First-principles data

According to DFT (PBEsol), Pca2₁ Hf0.5Zr0.5O2 with 3.12% La on cation sites and 1.56% H on anion sites (cell relaxed to zero stress, single Zr16Hf15LaO63H SQS, all units switched together via the tetragonal structure) (remark: the same calculation in r2SCAN+rVV10 missed its lab check; real films switch at far lower fields) has an intrinsic coercive field from the path's steepest slope (forward) of 13.1 MV/cm and an intrinsic coercive field from the path's steepest slope (backward) of 12.2 MV/cm.
At the r2SCAN meta-GGA level, polar o-Hf0.25Zr0.75O2 with 6.25% of the cations replaced by Ca and 3.12% of the O sites left vacant as compensation (cell relaxed to zero stress, single Zr23Hf7Ca2O62 SQS, all units switched together through Pbcm, oxygen penetrating the cation planes) (remark: the same calculation in r2SCAN+rVV10 missed its lab check; real films switch at far lower fields) shows an intrinsic coercive field from the path's steepest slope (forward) of 17.5 MV/cm and an intrinsic coercive field from the path's steepest slope (backward) of 17.5 MV/cm.
At the r2SCAN+rVV10 level, wurtzite AlN doped with Zr (6.25% of cation sites), charge-compensated by cation vacancies (2.08% of cation sites) ((0001) film, +3% biaxial strain, Al44Zr3N48 SQS cell, homogeneous polarization switching via the h-BN-like structure) (remark: this method missed its lab check; real films switch at far lower fields) shows an intrinsic coercive field from the path's steepest slope (forward) of 17.1 MV/cm and an intrinsic coercive field from the path's steepest slope (backward) of 17.1 MV/cm.
According to r2SCAN meta-GGA, Pca2₁ Hf0.5Zr0.5O2 (Hf16Zr16O64 SQS (one configuration), (011) film strained biaxially by -1%, collective polarization reversal with role reversal of polar and spacer layers) (remark: the same calculation in r2SCAN+rVV10 missed its lab check; real films switch at far lower fields) has an intrinsic coercive field from the path's steepest slope (forward) of 13.7 MV/cm and an intrinsic coercive field from the path's steepest slope (backward) of 13.7 MV/cm.
According to r2SCAN+rVV10, polar orthorhombic (Pca21) ZrO2 with La on 6.25% of the cation sites and H on 3.12% of the anion sites (stress-free, one quasi-random Zr30La2O62H2 cell, uniform polarization reversal through the tetragonal structure) (remark: this method missed its lab check; real films switch at far lower fields) has an intrinsic coercive field from the path's steepest slope (forward) of 9.8 MV/cm and an intrinsic coercive field from the path's steepest slope (backward) of 5.4 MV/cm.
At the r2SCAN meta-GGA level, tin-doped Hf0.5Zr0.5O2 in the polar Pca2_1 phase, Sn on 6.25% of cation sites (biaxially strained (+2%) (001) film, single Hf15Zr15Sn2O64 SQS, coherent polarization reversal, O-crossing path through Pbcm (cation planes traversed)) (remark: the same calculation in r2SCAN+rVV10 missed its lab check; real films switch at far lower fields) shows an intrinsic coercive field from the path's steepest slope (forward) of 16.2 MV/cm and an intrinsic coercive field from the path's steepest slope (backward) of 16.3 MV/cm.
According to r2SCAN+rVV10, La- and V-codoped o-ZrO2 (Pca2₁), La at 3.12% and V at 3.12% of the cation sublattice (cell relaxed to zero stress, single Zr30LaVO64 SQS, all units switched together through Pbcm, oxygen penetrating the cation planes) (remark: this method missed its lab check; real films switch at far lower fields) has an intrinsic coercive field from the path's steepest slope (forward) of 12.1 MV/cm and an intrinsic coercive field from the path's steepest slope (backward) of 10.9 MV/cm.
According to DFT-LDA, polar orthorhombic (Pca21) Hf0.5Zr0.5O2 with La on 6.25% of the cation sites and W on 3.12% of the cation sites (stress-free, one quasi-random Zr15Hf14La2WO64 cell, uniform polarization reversal with the polar and spacer layers swapping roles) (remark: the same calculation in r2SCAN+rVV10 missed its lab check; real films switch at far lower fields) has an intrinsic coercive field from the path's steepest slope (forward) of 10.1 MV/cm and an intrinsic coercive field from the path's steepest slope (backward) of 9.6 MV/cm.
At the r2SCAN+rVV10 level, the polar Pca2₁ phase of Hf0.5Zr0.5O2 doped with C on 3.12% of anion sites and compensated by vacancies on 3.12% of O sites (stress-free, one SQS (Hf16Zr16C2O60), homogeneous switching, polar layers become spacers and spacers become polar) (remark: this method missed its lab check; real films switch at far lower fields) shows an intrinsic coercive field from the path's steepest slope (forward) of 8.8 MV/cm and an intrinsic coercive field from the path's steepest slope (backward) of 3.6 MV/cm.
According to DFT (PBEsol), Pca2₁ ZrO2 with 6.25% Nb on cation sites and 3.12% N on anion sites (cell relaxed to zero stress, single Zr30Nb2O62N2 SQS, all units switched together through Pbcm, oxygen penetrating the cation planes) (remark: the same calculation in r2SCAN+rVV10 missed its lab check; real films switch at far lower fields) has an intrinsic coercive field from the path's steepest slope (forward) of 14.3 MV/cm and an intrinsic coercive field from the path's steepest slope (backward) of 13.8 MV/cm.
According to r2SCAN meta-GGA, Ca- and Ta-codoped o-Hf0.5Zr0.5O2 (Pca2₁), Ca at 3.12% and Ta at 6.25% of the cation sublattice (cell relaxed to zero stress, single Zr15Hf14Ta2CaO64 SQS, all units switched together via the tetragonal structure) (remark: the same calculation in r2SCAN+rVV10 missed its lab check; real films switch at far lower fields) has an intrinsic coercive field from the path's steepest slope (forward) of 12.3 MV/cm and an intrinsic coercive field from the path's steepest slope (backward) of 12.6 MV/cm.
According to r2SCAN+rVV10, wurtzite GaN with Sr on 8.33% of the cation sites and Ge on 8.33% of the cation sites (stress-free, one quasi-random Ga40Sr4Ge4N48 cell, uniform polarization reversal through the layered hexagonal structure) (remark: this method missed its lab check; real films switch at far lower fields) has an intrinsic coercive field from the path's steepest slope (forward) of 44.2 MV/cm and an intrinsic coercive field from the path's steepest slope (backward) of 44.9 MV/cm.
At the DFT (PBEsol) level, polar o-HfO2 with 6.25% of the cations replaced by Gd and 1.56% of the O sites left vacant as compensation (biaxially strained (+3%) (111) film, single Hf30Gd2O63 SQS, coherent polarization reversal, O-crossing path through Pbcm (cation planes traversed)) (remark: the same calculation in r2SCAN+rVV10 missed its lab check; real films switch at far lower fields) shows an intrinsic coercive field from the path's steepest slope (forward) of 20.5 MV/cm and an intrinsic coercive field from the path's steepest slope (backward) of 19.1 MV/cm.
At the r2SCAN+rVV10 level, wurtzite AlN with 8.33% Ca and 8.33% Ti on the cation sublattice ((0001) film, -3% biaxial strain, Al40Ca4Ti4N48 SQS cell, homogeneous polarization switching via the h-BN-like structure) (remark: this method missed its lab check; real films switch at far lower fields) shows an intrinsic coercive field from the path's steepest slope (forward) of 47.0 MV/cm and an intrinsic coercive field from the path's steepest slope (backward) of 44.6 MV/cm.
At the r2SCAN+rVV10 level, Pca2₁ ZrO2 ((011) film at 0% in-plane biaxial strain, single-domain switching, polar and nonpolar (spacer) layers trading places) (remark: this method missed its lab check; real films switch at far lower fields) shows an intrinsic coercive field from the path's steepest slope (forward) of 10.4 MV/cm and an intrinsic coercive field from the path's steepest slope (backward) of 10.4 MV/cm.
At the r2SCAN+rVV10 level, La- and Ta-codoped o-HfO2 (Pca2₁), La at 6.25% and Ta at 6.25% of the cation sublattice (Hf28La2Ta2O64 SQS (one configuration), (001) film strained biaxially by 0%, collective polarization reversal, o-t-o path) (remark: this method missed its lab check; the tetragonal structure is distorted; real films switch at far lower fields) shows an intrinsic coercive field from the path's steepest slope (forward) of 13.5 MV/cm and an intrinsic coercive field from the path's steepest slope (backward) of 15.2 MV/cm.
At the DFT (PBEsol) level, polar o-Hf0.5Zr0.5O2 with 6.25% of the cations replaced by Lu and 1.56% of the O sites left vacant as compensation (biaxially strained (0%) (001) film, single Hf15Zr15Lu2O63 SQS, coherent polarization reversal, O-crossing path through Pbcm (cation planes traversed)) (remark: the same calculation in r2SCAN+rVV10 missed its lab check; real films switch at far lower fields) shows an intrinsic coercive field from the path's steepest slope (forward) of 17.6 MV/cm and an intrinsic coercive field from the path's steepest slope (backward) of 17.0 MV/cm.
According to r2SCAN meta-GGA, polar o-Hf0.5Zr0.5O2 with 3.12% of the cations replaced by Sr and 1.56% of the O sites left vacant as compensation (Zr16Hf15SrO63 SQS (one configuration), (001) film strained biaxially by 0%, collective polarization reversal, o-t-o path) (remark: the same calculation in r2SCAN+rVV10 missed its lab check; real films switch at far lower fields) has an intrinsic coercive field from the path's steepest slope (forward) of 11.3 MV/cm and an intrinsic coercive field from the path's steepest slope (backward) of 7.6 MV/cm.
According to DFT (PBEsol), polar orthorhombic (Pca21) ZrO2 with Mg on 3.12% of the cation sites and W on 3.12% of the cation sites (stress-free, one quasi-random Zr30MgWO64 cell, uniform polarization reversal through the tetragonal structure) (remark: the same calculation in r2SCAN+rVV10 missed its lab check; real films switch at far lower fields) has an intrinsic coercive field from the path's steepest slope (forward) of 7.2 MV/cm and an intrinsic coercive field from the path's steepest slope (backward) of 10.7 MV/cm.
At the r2SCAN+rVV10 level, wurtzite AlN with 25% Be and 25% Ge on the cation sublattice (zero external stress, single Al24Be12Ge12N48 SQS cell, concerted ferroelectric switching via layered hexagonal geometry) (remark: this method missed its lab check; real films switch at far lower fields) shows an intrinsic coercive field from the path's steepest slope (forward) of 37.4 MV/cm and an intrinsic coercive field from the path's steepest slope (backward) of 36.8 MV/cm.
According to r2SCAN+rVV10, polar orthorhombic (Pca21) HfO2 with Gd on 12.5% of the cation sites and compensating vacancies on 3.12% of the O sites ((001) film at -2% biaxial strain, one quasi-random Hf28Gd4O62 cell, uniform polarization reversal through the tetragonal structure) (remark: this method missed its lab check; real films switch at far lower fields) has an intrinsic coercive field from the path's steepest slope (forward) of 9.2 MV/cm and an intrinsic coercive field from the path's steepest slope (backward) of 2.8 MV/cm.
At the r2SCAN+rVV10 level, wurtzite GaN with Be on 4.17% of the cation sites and Hf on 4.17% of the cation sites (stress-free, one quasi-random Ga44Be2Hf2N48 cell, uniform polarization reversal through the layered hexagonal structure) (remark: this method missed its lab check; real films switch at far lower fields) shows an intrinsic coercive field from the path's steepest slope (forward) of 34.9 MV/cm and an intrinsic coercive field from the path's steepest slope (backward) of 34.2 MV/cm.
At the r2SCAN meta-GGA level, titanium-doped Hf0.75Zr0.25O2 in the polar Pca2_1 phase, Ti on 6.25% of cation sites (cell relaxed to zero stress, single Hf23Zr7Ti2O64 SQS, all units switched together via the tetragonal structure) (remark: the same calculation in r2SCAN+rVV10 missed its lab check; real films switch at far lower fields) shows an intrinsic coercive field from the path's steepest slope (forward) of 11.5 MV/cm and an intrinsic coercive field from the path's steepest slope (backward) of 17.9 MV/cm.
At the r2SCAN+rVV10 level, titanium-doped HfO2 in the polar Pca2_1 phase, Ti on 6.25% of cation sites (biaxially strained (0%) (001) film, single Hf30Ti2O64 SQS, coherent polarization reversal, O-crossing path through Pbcm (cation planes traversed)) (remark: this method missed its lab check; real films switch at far lower fields) shows an intrinsic coercive field from the path's steepest slope (forward) of 16.8 MV/cm and an intrinsic coercive field from the path's steepest slope (backward) of 16.8 MV/cm.
At the r2SCAN+rVV10 level, wurtzite Al0.75Sc0.25N with 8.33% Mg and 8.33% Hf on the cation sublattice (zero external stress, single Al28Sc12Hf4Mg4N48 SQS cell, concerted ferroelectric switching via layered hexagonal geometry) (remark: this method missed its lab check; real films switch at far lower fields) shows an intrinsic coercive field from the path's steepest slope (forward) of 9.1 MV/cm and an intrinsic coercive field from the path's steepest slope (backward) of 7.8 MV/cm.
According to DFT (PBEsol), wz-GaN with a cation-site In concentration of 16.7% ((0001) film, -2% biaxial strain, Ga40In8N48 SQS cell, homogeneous polarization switching via the h-BN-like structure) (remark: the same calculation in r2SCAN+rVV10 missed its lab check; real films switch at far lower fields) has an intrinsic coercive field from the path's steepest slope (forward) of 49.7 MV/cm and an intrinsic coercive field from the path's steepest slope (backward) of 49.9 MV/cm.
At the DFT-LDA level, Mg- and Ta-codoped o-HfO2 (Pca2₁), Mg at 3.12% and Ta at 6.25% of the cation sublattice (cell relaxed to zero stress, single Hf29Ta2MgO64 SQS, all units switched together through Pbcm, oxygen penetrating the cation planes) (remark: the same calculation in r2SCAN+rVV10 missed its lab check; real films switch at far lower fields) shows an intrinsic coercive field from the path's steepest slope (forward) of 17.8 MV/cm and an intrinsic coercive field from the path's steepest slope (backward) of 17.9 MV/cm.
According to DFT-LDA, polar o-Hf0.5Zr0.5O2 with 6.25% of the cations replaced by Ca and 3.12% of the O sites left vacant as compensation (biaxially strained (-2%) (111) film, single Hf15Zr15Ca2O62 SQS, coherent polarization reversal, O-crossing path through Pbcm (cation planes traversed)) (remark: the same calculation in r2SCAN+rVV10 missed its lab check; real films switch at far lower fields) has an intrinsic coercive field from the path's steepest slope (forward) of 16.6 MV/cm and an intrinsic coercive field from the path's steepest slope (backward) of 18.7 MV/cm.
At the DFT (PBEsol) level, La-doped polar orthorhombic HfO2 (Pca2₁) with La on 6.25% of cation sites, compensating vacancies on 1.56% of O sites, and the dopants filling adjacent cation planes normal to b in turn (homogeneous switching via polar/spacer layer exchange, stress-free Hf30La2O63 cell) (remark: the same calculation in r2SCAN+rVV10 missed its lab check; another path to the same state is lower; real films switch at far lower fields) shows an intrinsic coercive field from the path's steepest slope (forward) of 17.0 MV/cm and an intrinsic coercive field from the path's steepest slope (backward) of 13.8 MV/cm.
At the r2SCAN+rVV10 level, ZrO2 (polar orthorhombic, Pca2_1) with Mg on 3.12% of cation sites and O-site vacancies of which 1.56% of O sites are compensating and 3.12% uncompensated (cell relaxed to zero stress, single Zr31MgO61 SQS, all units switched together through Pbcm, oxygen penetrating the cation planes) (remark: this method missed its lab check; real films switch at far lower fields) shows an intrinsic coercive field from the path's steepest slope (forward) of 12.4 MV/cm and an intrinsic coercive field from the path's steepest slope (backward) of 11.9 MV/cm.
According to r2SCAN meta-GGA, polar o-Hf0.5Zr0.5O2 with 3.12% of the cations replaced by Be and 1.56% of the O sites left vacant as compensation (Zr16Hf15BeO63 SQS (one configuration), (001) film strained biaxially by -2%, collective polarization reversal, o-t-o path) (remark: the same calculation in r2SCAN+rVV10 missed its lab check; real films switch at far lower fields) has an intrinsic coercive field from the path's steepest slope (forward) of 14.5 MV/cm and an intrinsic coercive field from the path's steepest slope (backward) of 8.5 MV/cm.
According to r2SCAN meta-GGA, wurtzite AlN with Be on 16.7% of the cation sites and Zr on 16.7% of the cation sites (stress-free, one quasi-random Al32Be8Zr8N48 cell, uniform polarization reversal through the layered hexagonal structure) (remark: the same calculation in r2SCAN+rVV10 missed its lab check; real films switch at far lower fields) has an intrinsic coercive field from the path's steepest slope (forward) of 19.8 MV/cm and an intrinsic coercive field from the path's steepest slope (backward) of 19.6 MV/cm.